Calculations on HfZrNi2Sn2 (space group R3m) with LDA yield a formation energy of -0.8 eV per atom.
Calculations on a sheet of LaOBiSeS with PBE yield a formation energy of -1.8 eV per atom.